Formula; Space group; Theory; Remark; Highest phonon wavenumber at q = 0 (without LO–TO splitting) [1/cm]
Bi₂Sc₄O; I4/mmm; DFT (r2SCAN); "doubtful: it relaxed to a cell whose proportions differ from the given one's by over 8%; without LO-TO splitting"; 518
La3Rh2In3; C2/m; DFT (PBEsol); without LO-TO splitting; 204